Simulation summary

r2SCAN+rVV10 gives atomic N adsorbed on Si(111), with one Cl on each top Si atom (coverage 0.87 per nm²) (remark: a bond of the surface opens) a deformation energy of the surface of 2.76 eV, an interaction energy of the deformed adsorbate and surface of -6.72 eV, a nonlocal dispersion term of the adsorption energy of -0.11 eV, a zero-point energy change on adsorption of 0.11 eV and a highest harmonic wavenumber of the adsorbate of 898 cm-1.
r2SCAN+rVV10 predicts that HF on fluorinated r-TiO2(110) with terminal and bridging F densities of 5.2 and 5.2 nm⁻² (coverage 0.87 per nm², intact) (remark: the surface is metastable, as it has a lower form) has a deformation energy of the surface of 0.05 eV, a deformation energy of the adsorbate of 0.00 eV, an interaction energy of the deformed adsorbate and surface of -0.35 eV, a nonlocal dispersion term of the adsorption energy of -0.08 eV, a zero-point energy change on adsorption of 0.06 eV and a highest harmonic wavenumber of the adsorbate of 3876 cm-1.
r2SCAN+rVV10 gives AlMe3 adsorbed on amorphous Si2N2O with 1.7 NH2, 3.4 OH and 3.4 NH per nm² (coverage 0.85 per nm², intact) (remark: one small patch, and a learned potential made the glass; the surface is metastable, as it has a lower form) a deformation energy of the surface of 0.37 eV, a deformation energy of the adsorbate of 0.34 eV, an interaction energy of the deformed adsorbate and surface of -2.14 eV and a nonlocal dispersion term of the adsorption energy of -0.36 eV.
r2SCAN+rVV10 predicts that ZnEt2 adsorbed on bare Ge(100), with buckled dimers (p(2×2)) (coverage 0.78 per nm², intact) (remark: at best metastable, as a reacted form is lower in r2SCAN+rVV10) has a deformation energy of the surface of 0.04 eV, a deformation energy of the adsorbate of 0.08 eV, an interaction energy of the deformed adsorbate and surface of -1.06 eV and a nonlocal dispersion term of the adsorption energy of -0.42 eV.
r2SCAN+rVV10 predicts that SiH2(NEt2)2 adsorbed on bare Mo(110) (coverage 0.65 per nm², intact) (remark: at best metastable, as a reacted form is lower in r2SCAN+rVV10) has a deformation energy of the surface of 0.29 eV, a deformation energy of the adsorbate of 1.97 eV, an interaction energy of the deformed adsorbate and surface of -6.01 eV and a nonlocal dispersion term of the adsorption energy of -1.04 eV.
r2SCAN+rVV10 gives CH4 adsorbed on Ru(0001)-(2×2)-O with 0.25 ML O in hcp hollows (coverage 0.99 per nm², intact) a deformation energy of the surface of 0.02 eV, a deformation energy of the adsorbate of 0.04 eV, an interaction energy of the deformed adsorbate and surface of -0.43 eV, a nonlocal dispersion term of the adsorption energy of -0.19 eV, a zero-point energy change on adsorption of 0.02 eV and a highest harmonic wavenumber of the adsorbate of 3158 cm-1.
r2SCAN+rVV10 predicts that NH3 adsorbate on non-crystalline SiO2 with an areal density of 4.1 Si-CH3 groups per nm² (coverage 0.69 per nm², intact) (remark: one small patch, and a learned potential made the glass) has a deformation energy of the surface of 0.02 eV, a deformation energy of the adsorbate of 0.00 eV, an interaction energy of the deformed adsorbate and surface of -0.39 eV, a nonlocal dispersion term of the adsorption energy of -0.15 eV, a zero-point energy change on adsorption of 0.06 eV and a highest harmonic wavenumber of the adsorbate of 3577 cm-1.
r2SCAN+rVV10 gives Hf(NMe2)4 adsorbed on a free monolayer of WSe2 (coverage 0.66 per nm², intact) a deformation energy of the surface of 0.00 eV, a deformation energy of the adsorbate of 0.11 eV, an interaction energy of the deformed adsorbate and surface of -0.82 eV and a nonlocal dispersion term of the adsorption energy of -0.64 eV.
r2SCAN+rVV10 gives MgCp2 adsorbed on amorphous HfO2 with 6.7 OH per nm² (coverage 0.84 per nm², intact) (remark: partly dissociated, with a bond stretched by over 18%; one small patch, and a learned potential made the glass) a deformation energy of the surface of 0.80 eV, a deformation energy of the adsorbate of 1.74 eV, an interaction energy of the deformed adsorbate and surface of -4.18 eV and a nonlocal dispersion term of the adsorption energy of -0.57 eV.
r2SCAN+rVV10 gives SbMe3 adsorbed on bare Cu(111) (coverage 1.14 per nm², intact) a deformation energy of the surface of 0.01 eV, a deformation energy of the adsorbate of 0.05 eV, an interaction energy of the deformed adsorbate and surface of -1.60 eV and a nonlocal dispersion term of the adsorption energy of -0.50 eV.
r2SCAN+rVV10 predicts that HfCp2Me2 adsorbed on TiN(111), with a full layer of O in the places of the next N (coverage 1.08 per nm², intact) (remark: an idealized termination; a bond of the surface opens) has a deformation energy of the surface of 1.48 eV, a deformation energy of the adsorbate of 1.05 eV, an interaction energy of the deformed adsorbate and surface of -3.25 eV and a nonlocal dispersion term of the adsorption energy of -0.56 eV.
r2SCAN+rVV10 predicts that Hf(NEtMe)4 adsorbed on W(110), with half a layer of O in threefold hollows (2×1) (coverage 0.59 per nm², intact) (remark: partly dissociated, with a bond stretched by over 18%; at best metastable, as a reacted form is lower in r2SCAN+rVV10) has a deformation energy of the surface of 0.81 eV, a deformation energy of the adsorbate of 3.14 eV, an interaction energy of the deformed adsorbate and surface of -6.57 eV and a nonlocal dispersion term of the adsorption energy of -1.62 eV.
r2SCAN+rVV10 predicts that adsorbed Cl atom on the bare (111) surface of gold (coverage 0.86 per nm²) (remark: the real surface's reconstruction is left out) has a deformation energy of the surface of 0.20 eV, an interaction energy of the deformed adsorbate and surface of -2.89 eV, a nonlocal dispersion term of the adsorption energy of -0.20 eV, a zero-point energy change on adsorption of 0.02 eV and a highest harmonic wavenumber of the adsorbate of 203 cm-1.
r2SCAN+rVV10 predicts that SiMe3(NHSiMe3) adsorbed on bare CoSi2(111), ending in a Si-Co-Si trilayer (coverage 0.91 per nm², intact) has a deformation energy of the surface of 0.00 eV, a deformation energy of the adsorbate of 0.04 eV, an interaction energy of the deformed adsorbate and surface of -0.64 eV and a nonlocal dispersion term of the adsorption energy of -0.51 eV.
r2SCAN+rVV10 gives GaMe3 adsorbed on amorphous Al2O3 with 7.2 F per nm² (coverage 0.90 per nm², intact) (remark: one small patch, and a learned potential made the glass; the surface is metastable, as it has a lower form; at best metastable, as a reacted form is lower in r2SCAN+rVV10; a bond of the surface opens) a deformation energy of the surface of 1.12 eV, a deformation energy of the adsorbate of 1.16 eV, an interaction energy of the deformed adsorbate and surface of -3.25 eV and a nonlocal dispersion term of the adsorption energy of -0.40 eV.
r2SCAN+rVV10 predicts that CO2 adsorbed on bare amorphous InGaZnO4 (coverage 0.86 per nm², intact) (remark: one small patch, and a learned potential made the glass; a bond of the surface opens) has a deformation energy of the surface of 3.80 eV, a deformation energy of the adsorbate of 3.40 eV, an interaction energy of the deformed adsorbate and surface of -8.54 eV, a nonlocal dispersion term of the adsorption energy of -0.18 eV, a zero-point energy change on adsorption of 0.08 eV and a highest harmonic wavenumber of the adsorbate of 1492 cm-1.
r2SCAN+rVV10 predicts that hexafluoroacetylacetone (enol) adsorbed on hydroxylated hexagonal La2O3(0001), with 10.0 OH per nm² (coverage 0.83 per nm², intact) (remark: one of several forms of this termination; the surface is metastable, as it has a lower form; a bond of the surface opens) has a deformation energy of the surface of 2.33 eV, a deformation energy of the adsorbate of 2.42 eV, an interaction energy of the deformed adsorbate and surface of -6.77 eV and a nonlocal dispersion term of the adsorption energy of -0.62 eV.
r2SCAN+rVV10 gives AlMeCl2 adsorbed on bare RuAl(110) (coverage 1.00 per nm², intact) (remark: at best metastable, as a reacted form is lower in r2SCAN+rVV10) a deformation energy of the surface of 0.21 eV, a deformation energy of the adsorbate of 0.87 eV, an interaction energy of the deformed adsorbate and surface of -3.47 eV and a nonlocal dispersion term of the adsorption energy of -0.46 eV.
r2SCAN+rVV10 predicts that RuO4 adsorbed on the (0001) face of β-Si3N4 carrying 6.0 × 10¹⁴ cm⁻² OH and 6.0 × 10¹⁴ cm⁻² NH (coverage 0.67 per nm², intact) (remark: the surface is metastable, as it has a lower form) has a deformation energy of the surface of 0.02 eV, a deformation energy of the adsorbate of 0.00 eV, an interaction energy of the deformed adsorbate and surface of -0.51 eV, a nonlocal dispersion term of the adsorption energy of -0.27 eV, a zero-point energy change on adsorption of 0.02 eV and a highest harmonic wavenumber of the adsorbate of 989 cm-1.
r2SCAN+rVV10 gives EtSH adsorbed on 4H-SiC(0001), with one H on each top Si atom (coverage 1.02 per nm², intact) a deformation energy of the surface of 0.00 eV, a deformation energy of the adsorbate of 0.00 eV, an interaction energy of the deformed adsorbate and surface of -0.25 eV and a nonlocal dispersion term of the adsorption energy of -0.19 eV.
r2SCAN+rVV10 predicts that benzene adsorbed on Si0.5Ge0.5(100)-(2×1), with one H on each dimer atom (coverage 0.82 per nm², intact) (remark: one random arrangement of the alloy) has a deformation energy of the surface of 0.00 eV, a deformation energy of the adsorbate of 0.00 eV, an interaction energy of the deformed adsorbate and surface of -0.28 eV and a nonlocal dispersion term of the adsorption energy of -0.21 eV.
r2SCAN+rVV10 predicts that N2O on hydroxylated monoclinic ZrO2(-111) with 4.5 bridging OH per nm² (coverage 0.75 per nm², intact) has a deformation energy of the surface of 0.02 eV, a deformation energy of the adsorbate of 0.01 eV, an interaction energy of the deformed adsorbate and surface of -0.51 eV, a nonlocal dispersion term of the adsorption energy of -0.18 eV, a zero-point energy change on adsorption of 0.03 eV and a highest harmonic wavenumber of the adsorbate of 2359 cm-1.
r2SCAN+rVV10 predicts that Hf(NMe2)4 adsorbed on a free sheet of graphene (coverage 0.77 per nm², intact) has a deformation energy of the surface of 0.00 eV, a deformation energy of the adsorbate of 0.08 eV, an interaction energy of the deformed adsorbate and surface of -0.75 eV and a nonlocal dispersion term of the adsorption energy of -0.53 eV.
r2SCAN+rVV10 predicts that SiMe3(NMe2) adsorbed on fluorinated bixbyite Y2O3(111), with 3.1 bridging F per nm² (coverage 0.52 per nm², intact) has a deformation energy of the surface of 0.11 eV, a deformation energy of the adsorbate of 0.20 eV, an interaction energy of the deformed adsorbate and surface of -1.52 eV and a nonlocal dispersion term of the adsorption energy of -0.53 eV.